Computed values

| Compound | Case | Theory | Remark | Mean adsorption energy per O atom (O taken from gaseous H2O minus H2, negative if exothermic) [eV] |
|---|---|---|---|---|
| layer of O adatoms on Si-terminated ZrSi<sub>2</sub>(021) | axes c < a < b, 9.8 O atoms/nm² | BEEF-vdW on rescaled rev-vdW-DF2 geometries | the same calculation in rev-vdW-DF2 missed its lab check on pure metals | -1.23 |